crystal; symmetry; system; method; magnetic moment per atom [μB/atom]
hexagonal neodymium(III) oxide; -; under biaxial strain of +0.5% in the (0001) plane; GGA-PBEsol; 1.20
K3Mn2ZnF9; P4/mmm; -; r²SCAN; 0.00
Fe4PtPdNi2; Pmm2; under biaxial strain of -1.5% in the (100) plane; GGA-PBEsol; 1.61
Cs2SrMn2F8; R-3m; -; PBE+U; 0.77